{"compound": "HfSe2", "space_group": "C2/m", "method": "rVV10", "V/N [Å³/atom]": 26.1}
{"compound": "MnFe5", "space_group": "P1", "method": "DFT (PBEsol)", "remark": "doubtful: a reported test of magnetic order or of stability may not show what is said of it", "V/N [Å³/atom]": 9.9}
{"compound": "Ga2AuPdCa", "space_group": "P4/nmm", "method": "r2SCAN meta-GGA", "V/N [Å³/atom]": 19.4}
{"compound": "Pd3Pt2Y", "space_group": "R-3m", "method": "PET-OMAD-S (machine-learned potential)", "V/N [Å³/atom]": 16.0}
{"compound": "K2Al2As2O", "space_group": "P-1", "method": "DFT (PBEsol)", "V/N [Å³/atom]": 22.2}
{"compound": "ZrCr2S4", "space_group": "C2/m", "method": "PET-OMat-S (machine-learned potential)", "V/N [Å³/atom]": 18.2}
{"compound": "RhRu3Zr4", "space_group": "Amm2", "method": "DFT (PBEsol)", "V/N [Å³/atom]": 17.3}
{"compound": "Ba4HfRu3O12", "space_group": "R-3m", "method": "r2SCAN meta-GGA", "V/N [Å³/atom]": 14.0}